Sn₃Si₅ (P4̄3m) by hybrid DFT (HSE06) → calculated band gap 1.01 eV
Pb₅S₄Se(010) surface (Immm), 11.9 Å film by PET-OMat-S (machine-learned potential) → γ_surf 0.12 J/m2